Simulation summary

HfZrTiSe₆, two-dimensional structure by MACE-MPA-0 (machine-learned potential) => E_form -1.26 eV per atom